DFT results

According to hybrid DFT (HSE06), Zn2AsI (I-42d) has a calculated direct gap Eg^dir of 2.14 eV, a D_calc of 4.94 g/cc and an E_compound − E_competing phases of -3 meV per atom.

According to r2SCAN+U, Cu11Mn13O32 (R3) has a calculated direct gap Eg^dir of 0.48 eV.

According to r2SCANh, AgAlTeS (Cc) has a calculated direct gap Eg^dir of 2.54 eV, a calculated band gap with SOC of 2.49 eV, a D_calc of 4.78 g/cc and an E_compound − E_competing phases of 43 meV per atom.

According to hybrid DFT (HSE06), In5As3S3 (Pmm2) has a calculated direct gap Eg^dir of 1.00 eV.

At the hybrid DFT (HSE06) level, MgAlCrS4 (Imma) shows a calculated direct gap Eg^dir of 3.03 eV.

At the hybrid DFT (HSE06) level, Gd2Hf2O7 (Fd-3m) shows a calculated direct gap Eg^dir of 5.04 eV and a calculated band gap with SOC of 4.97 eV.

According to hybrid DFT (HSE06), Mg3V2O8 (Cmce) has a calculated direct gap Eg^dir of 5.11 eV, a D_calc of 3.51 g/cc and an E_compound − E_competing phases of -21 meV per atom. Experimentally, Mg3V2O8 (Cmce) has an optical gap of 3.85 eV (fundamental absorption boundary, optical absorption) and a density of 3.473 g/cm³ (orthorhombic, calculated from unit cell, X-ray).

At the hybrid DFT (HSE06) level, Ca3Ga3TaSi2O14 (P321) shows a calculated direct gap Eg^dir of 5.98 eV.

At the hybrid DFT (HSE06) level, YZnPO (R-3m) shows a calculated direct gap Eg^dir of 2.12 eV.

According to hybrid DFT (HSE06), AsPO5 (P212121) has a calculated direct gap Eg^dir of 4.50 eV, a D_calc of 3.91 g/cc and an E_compound − E_competing phases of -64 meV per atom.

At the r2SCANh level, Pb4SnS5 (I4/mmm) shows a calculated direct gap Eg^dir of 0.54 eV, a D_calc of 7.04 g/cc and an E_compound − E_competing phases of 30 meV per atom.

According to hybrid DFT (HSE06), Ni2V2O7 (P21/c) has a calculated direct gap Eg^dir of 3.72 eV.